DFT results

## Ti4NiZn in P4/mmm
PET-OMat-S (machine-learned potential) results
energy of formation: -0.24 eV per atom

## BaSrPdAg in Amm2
MS1 results
energy of formation: -0.40 eV per atom